First-principles data

Calculations on RbSc5Te8 (C2/m) (T/K = 600) with r²SCAN+rVV10 yield a wavenumber below which vibrational modes carry 50% of the heat current of 39 cm⁻¹ and a wavenumber below which vibrational modes carry 90% of the heat current of 174 cm⁻¹.

Calculations on Ca2MgP2 (Cmc2_1) (T/K = 300) with r2SCAN meta-GGA yield a wavenumber below which vibrational modes carry 50% of the heat current of 64 cm⁻¹ and a wavenumber below which vibrational modes carry 90% of the heat current of 189 cm⁻¹.

Calculations on ZnGaAlTeSe3 (P1) (T/K = 600) with r²SCAN+rVV10 yield a wavenumber below which vibrational modes carry 50% of the heat current of 39 cm⁻¹ and a wavenumber below which vibrational modes carry 90% of the heat current of 75 cm⁻¹.

With r²SCAN+rVV10, we obtain for MnGaAlSe4 (I-4) (T/K = 300) a wavenumber below which vibrational modes carry 50% of the heat current of 39 cm⁻¹ and a wavenumber below which vibrational modes carry 90% of the heat current of 84 cm⁻¹.

Calculations on Ni2B (I4/mcm) (at 300 K) with r2SCAN meta-GGA yield a wavenumber below which vibrational modes carry 50% of the heat current of 124 cm⁻¹ and a wavenumber below which vibrational modes carry 90% of the heat current of 240 cm⁻¹.

Calculations on CsTlO2 (R-3m) (at 300 K) with r2SCAN meta-GGA yield a wavenumber below which vibrational modes carry 50% of the heat current of 65 cm⁻¹ and a wavenumber below which vibrational modes carry 90% of the heat current of 136 cm⁻¹.

Calculations on CdBeS2 (P-4m2) (T/K = 600) with r2SCAN meta-GGA yield a wavenumber below which vibrational modes carry 50% of the heat current of 56 cm⁻¹ and a wavenumber below which vibrational modes carry 90% of the heat current of 200 cm⁻¹.

With r2SCAN meta-GGA, we obtain for Ba2CuF6 (Cmce) (T/K = 300) a wavenumber below which vibrational modes carry 50% of the heat current of 46 cm⁻¹ and a wavenumber below which vibrational modes carry 90% of the heat current of 255 cm⁻¹.

Calculations on Gd2VO4(AsO4) (I-4m2) (T/K = 600) with r2SCAN meta-GGA yield a wavenumber below which vibrational modes carry 50% of the heat current of 62 cm⁻¹ and a wavenumber below which vibrational modes carry 90% of the heat current of 151 cm⁻¹.

With r2SCAN meta-GGA, we obtain for NaCa2Al2(PO4)2(OH)F4·2H2O (P2_1/m) (T/K = 600) a wavenumber below which vibrational modes carry 50% of the heat current of 66 cm⁻¹ and a wavenumber below which vibrational modes carry 90% of the heat current of 227 cm⁻¹.

With r2SCAN meta-GGA, we obtain for CaBi2SnO8 (Cmmm) (T/K = 600) a wavenumber below which vibrational modes carry 50% of the heat current of 62 cm⁻¹ and a wavenumber below which vibrational modes carry 90% of the heat current of 167 cm⁻¹.

With r²SCAN+rVV10, we obtain for CrAsSe4 (C2/m) (T/K = 600) a wavenumber below which vibrational modes carry 50% of the heat current of 54 cm⁻¹ and a wavenumber below which vibrational modes carry 90% of the heat current of 115 cm⁻¹.